Simulation summary

YMnPt6 (space group P4/mmm), Zn substituting for Pt (next to 4 Mn and 8 Pt), 1 in 24
functional: PBEsol
density of states within about 0.4 eV of the Fermi energy: 0.695 states/eV per atom
spin polarization near the Fermi level: 20.53 %
maximum atom-resolved spin moment: 3.814 μ_B

BaCuO4 (space group P-1)
functional: r²SCAN
mean atomic volume: 14.3 Å³/atom